At the PBEsol on r²SCAN geometries level, Fe solute in zirconium disilicide (space group Cmcm) (chemical potentials bounded by the elemental phases or spontaneous vacancy formation, competing compounds not considered) (remark: the same calculation in r2SCAN missed its lab check; may not be converged with the cell's size; this route is in doubt) shows an equilibrium activation energy Q for diffusion via Zr vacancies in the Zr-rich limit, measured from its lowest-energy site of 11.00 eV and an activation energy for Zr-vacancy-mediated diffusion at equilibrium under Si-rich conditions, referenced to the most stable site of 6.44 eV.
According to PBEsol on r²SCAN geometries, Cd solute in zirconium monocarbide (space group Fm-3m) (chemical potentials bounded by the elemental phases or spontaneous vacancy formation, competing compounds not considered) (remark: the same calculation in r2SCAN missed its lab check; this route is in doubt) has an equilibrium activation energy Q for diffusion via Zr vacancies in the Zr-rich limit, measured from its lowest-energy site of 11.39 eV and an activation energy for Zr-vacancy-mediated diffusion at equilibrium under C-rich conditions, referenced to the most stable site of 8.48 eV.
At the r2SCAN level, dissolved Si in ZrB2 (space group P6/mmm) (rich limits set by the pure elements or spontaneous vacancies, ignoring other compounds) (remark: this method missed its lab check; may not be converged with the cell's size; this route is in doubt) shows an equilibrium activation energy Q for diffusion via Zr vacancies in the Zr-rich limit, measured from its lowest-energy site of 14.30 eV and an activation energy for Zr-vacancy-mediated diffusion at equilibrium under B-rich conditions, referenced to the most stable site of 6.30 eV.